Formula & Space group & Method & Single-crystal elastic constant C33 [GPa] & Single-crystal elastic constant C44 [GPa] & Hill-averaged Poisson ratio & Longitudinal wave velocity of the polycrystalline aggregate [km s⁻¹] & Aggregate shear-wave velocity V_S [km s⁻¹] & Debye temperature (elastic) [K] \\
\hline
WRu3Al2 & #123 & HSE06 hybrid DFT & 437.2 & 132.1 & 0.278 & 6.212 & 3.447 & 477.8 \\